Calculated properties

crystal	case	method	remark	result
GaN (gallium nitride)	defect pair of Ca at the Ga position and As at the N position, charge 0, spin 1/2, about C3v symmetry, nucleus: N with 3 Ga at 1.88 to 1.91 Å and 1 Ca at 2.19 Å, 3.52 Å from the atom with the most spin, mean of 3 alike	DD-PBE0 on HSE06 geometries	-	¹⁴N isotropic hyperfine coupling constant 1.39 MHz; ¹⁴N dipolar HFCC A_dip (A∥ = A_iso + 2A_dip) 1.17 MHz; ¹⁴N nuclear quadrupole coupling constant -2.94 MHz; site spin magnetisation (Voronoi-cell integration) 0.021 electrons
4H-silicon carbide	Os at the Si position, 4H polytype, charge +2, spin 1, on the quasi-cubic site of Si, about C3v symmetry, nucleus: C with 4 Si at 1.88 to 1.92 Å, 3.1 Å from the atom with the most spin	HSE06	-	smallest-magnitude principal value of the ¹³C hyperfine tensor -0.88 MHz; intermediate-magnitude principal value of the ¹³C hyperfine tensor -2.21 MHz; ¹³C hyperfine principal value A_zz (largest in magnitude) -2.21 MHz; core contribution to A_iso(¹³C) 0.27 MHz
amorphous mixed oxide of indium, gallium and zinc in the atomic proportions 1:4:1	O atom (bonded to 1 In, 2 Ga and 1 Zn; to 1 In and 2 Ga without the defect; 2.65 Å from the defect) at an O vacancy with one H 2.6 Å away (charge -1; as H on metal; the missing O was bonded to 1 In and 2 Ga; the metals nearest to the vacant site are Ga at 1.4 Å, In at 1.9 Å, Ga at 2.1 Å, Zn at 3.1 Å and Ga at 3.4 Å)	r2SCAN	not checked against measurements; a learned potential made the glass; metals trap two of the electrons, and in HSE06 such forms are almost never as stable as charge +1; without the cell's charged background, about 0.2 eV higher per unit of positive charge; with the core hole its sign may differ	O 1s XPS binding energy shift (initial-state approximation) referenced to the mean of all O sites in the defect-free film -0.05 eV; change in the atom's initial-state O 1s binding energy on introducing the defect 0.13 eV
Be+Ti co-substituted rocksalt GaN (cation-site fractions: 12.5% Be, 12.5% Ti)	no applied stress, one SQS realization with cell contents Ga36Be6Ti6N48	PBEsol	not checked against measurements	unit-cell parameter a 4.215 Å
(101) surface of α-cristobalite SiO2 with a single-silanol density of 4.9 nm⁻²	C atom (in CHO2Ru; bonded to H and 2 O) of the adsorbed product of the step O-Ru(C5H5)* + HCOOH → O-Ru(O2CH)* + CpH (earlier: RuCp2 binds at O-H and loses Cp as CpH), surface coverage 0.61 nm⁻²	r2SCAN on r2SCAN+rVV10 geometries	the product may have lower forms; less sure, as electrons probably drifted into a level that the hole pulls down	QTAIM charge of C in the presence of the core hole, including the hole's charge 0.40 e; C local spin moment in the core-ionized state -0.12 μ_B; Bader electron gain ΔN of the adsorbate in response to core ionization (overestimates the transferred charge) 0.30
clean α-Al2O3(1-102)	C atom (bonded to 3 H and C) of intact adsorbed EtOH, surface coverage 0.82 nm⁻²	PBEsol ΔSCF on r2SCAN+rVV10 geometries	-	C 1s core-level binding energy (CLBE, from the surface's pre-adsorption vacuum level, aligned to one measured peak) 290.51 eV
AlN (aluminum nitride)	Zr at the Al position, charge 0, spin 1/2, about Cs symmetry, nucleus: Al with 4 N at 1.87 to 1.92 Å, 3.01 Å from the atom with the most spin	PBEsol on HSE06 geometries	the isotropic part lacks core polarization	isotropic ²⁷Al HFCC 32.6 MHz; axial part b of the aluminum-27 hyperfine interaction (A∥ = A_iso + 2b) 0.29 MHz
clean NiAl(110) surface	ordered monolayer of the carboxylic acid C5H10O2 (R-COOH → RCOO* + ½ H2, R = butyl)	BEEF-vdW on rev-vdW-DF2 geometries	this kind of calculation missed its lab check	most favorable packing density by energy per molecule (3.46 or 4.33) 4.33 molecules/nm²